We ran GGA-PBEsol on YK2BiSeS3 [Pm, #6] and found that its average electron effective mass is 0.39 m₀. We ran r²SCAN on Li2ScBiTe4 [P2/m, #10] (remark: doubtful) and found that its average electron effective mass is 0.69 m₀. When Ga2AsPS6Se2 [P1, #1] is calculated with r2SCAN+D3(BJ), the average electron effective mass is 0.95 m₀. We ran r²SCAN on CdZnAlIn3O8 [R3m, #160] and found that its average electron effective mass is 0.24 m₀. When RbTlI2O6 [Pm, #6] is calculated with BLYP, the average electron effective mass is 0.65 m₀. When CaSnSeTe [Pmm2, #25] is calculated with LAK, the average electron effective mass is 0.24 m₀. We ran r²SCAN on NaRa2O6I [Fm-3m, #225] and found that its average electron effective mass is 0.46 m₀. When Rb2I2BrCl [P-1, #2] ((2,2) superlattice) is calculated with GGA-PBEsol, the average electron effective mass is 0.71 m₀. When BaSr2CaSe4 [P2/m] is calculated with mBEEF (remark: doubtful), the average electron effective mass is 0.44 m₀. When Al2AsPSe8 [C2, #5] is calculated with rVV10, the average electron effective mass is 0.52 m₀. When Cd2Mg4SOTe4 [C2, #5] is calculated with r²SCAN, the average electron effective mass is 0.20 m₀. When Al4Si4Te3S [Pm, #6] is calculated with rVV10, the average electron effective mass is 0.50 m₀.